First-principles data

| Compound | Symmetry | System | Theory | Remark | Surface energy γ [J/m^2] | experiment |
|---|---|---|---|---|---|---|
| Ru2P | Fm-3m | (111) surface, 6.3 Å film | PBEsol | - | 2.1 | - |
| wurtzite CdTe | P63mc | (11-20) surface, 11.5 Å film | PBE+D3(BJ) | doubtful: it includes the strain energy of another functional's geometry | 0.3 | - |
| B27 TiSi(100) surface | - | 6.4 Å thick film | LDA | - | 2.7 | - |
| ε-FeSi(001) surface | - | 15.6 Å thick film | r2SCAN | doubtful | 2.7 | - |
| PdAg3(100) surface | I4/mmm | 6.2 Å thick film | EAM (force field) | - | 1.1 | - |
| cubic BaF2(111) surface | - | 7.2 Å thick film | SevenNet-0 (machine-learned potential) | - | 0.3 | surface energy 0.28 J/m² ((111) face, cleavage) |
| TaMoGe2Si2(100) surface | C2/m | 16.3 Å thick film | PBEsol | - | 1.9 | - |
| VNbO4(100) surface | Imm2 | 4.0 Å thick film | r²SCAN+rVV10 | doubtful: it includes the strain energy of another functional's geometry | 0.6 | - |
| NbMo2(0001) surface | P-3m1 | 14.0 Å thick film | rVV10 | doubtful: it includes the strain energy of another functional's geometry | 3.4 | - |
| InGaZnO4 | R3m | (11-20) surface, 5.0 Å film | AM05 | doubtful: it includes the strain energy of another functional's geometry | 1.2 | - |
| D023 TiAl3(100) surface | - | 7.8 Å thick film | r2SCAN | - | 1.9 | - |
| Fe2CoAl(110) surface | P4/mmm | 5.8 Å thick film | EAM (force field) | - | 1.6 | - |